DFT results

r2SCAN+rVV10 predicts that hexagonal Ti₃Al(0001) on top of hexagonal CrSb(0001) has a work of separation of 3.13 J/m2, a shortest nearest-neighbor distance across the interface of 2.40 Å and a work function of Ti₃Al minus that of CrSb of 1.00 eV.